DFT results

orthorhombic La₃Pt₄In₄ (space group Immm); DFT-r2SCAN; average volume per atom: 23.3 Å³ per atom
alpha-Gd₂NCl₃; DFT-r2SCAN; density-of-states mass of conduction electrons: 12 m_0; effective density of states in the conduction band at room temperature: 1.1e+21 cm⁻³; E(next same-spin CB) − E(lowest CB): 0.00 eV; mh: 3.6 m_0; m*_DOS,h: 5.8 m_0; effective density of states at the valence band edge at room temperature: 3.5e+20 cm⁻³